crystal  symmetry  method  result
NiSe  R3m  HSE06  max. abs. magnetic moment per Ni atom (within atomic spheres) 1.07 μB
Ce₂AgO₂Se₂  P4̄m2, tetragonal  HSE06  max. abs. magnetic moment per Ce atom (within atomic spheres) 0.63 μB
AlVF₅  Immm, orthorhombic  HSE06  max. abs. magnetic moment per V atom (within atomic spheres) 2.26 μB
Ba₂LaWO₆  C2/m, monoclinic  HSE06  max. abs. magnetic moment per W atom (within atomic spheres) 0.40 μB
Ti₄SnS₈  R3̄m, rhombohedral  HSE06  max. abs. magnetic moment per Ti atom (within atomic spheres) 0.45 μB
Fe2InBr8  Cm  HSE06  max. abs. magnetic moment per Fe atom (within atomic spheres) 3.89 μB; max. abs. magnetic moment per Br atom (within atomic spheres) 0.20 μB
HfCoCuSn  F-43m  HSE06  max. abs. magnetic moment per Co atom (within atomic spheres) 1.62 μB
MgFeRhO₄  P4₁22, tetragonal  HSE06  max. abs. magnetic moment per Fe atom (within atomic spheres) 3.83 μB; max. abs. magnetic moment per O atom (within atomic spheres) 0.15 μB
Rb₂NaCrCl₆  Fm3̄m, cubic  HSE06  max. abs. magnetic moment per Cr atom (within atomic spheres) 2.75 μB
Sr₂MnNbO₆  C2/c, monoclinic  HSE06  max. abs. magnetic moment per Mn atom (within atomic spheres) 3.33 μB
UWO₅  P222₁, orthorhombic  HSE06  max. abs. magnetic moment per U atom (within atomic spheres) 0.89 μB; max. abs. magnetic moment per W atom (within atomic spheres) 0.29 μB
UP₂O₇  P1, triclinic  HSE06  max. abs. magnetic moment per U atom (within atomic spheres) 1.69 μB